{"compound": "Sr2ZnSbS5", "space_group": "Cmc21", "method": "r2SCAN", "Fermi-level DOS projected onto Sr 4d orbitals (per eV per Sr atom)": 0.083, "Fermi-level DOS projected onto Zn 3d orbitals (per eV per Zn atom)": 0.011, "Fermi-level DOS projected onto Sb 5s orbitals (per eV per Sb atom)": 0.73, "Fermi-level DOS projected onto Sb 5p orbitals (per eV per Sb atom)": 0.049, "Fermi-level DOS projected onto S 3p orbitals (per eV per S atom)": 0.43}
{"compound": "Yb₂Sn", "space_group": "P6₃/mmc", "method": "r2SCAN", "Fermi-level DOS projected onto Yb 5d orbitals (per eV per Yb atom)": 0.085, "Fermi-level DOS projected onto Yb 4f orbitals (per eV per Yb atom)": 0.96, "Fermi-level DOS projected onto Sn 5s orbitals (per eV per Sn atom)": 0.002, "Fermi-level DOS projected onto Sn 5p orbitals (per eV per Sn atom)": 0.087}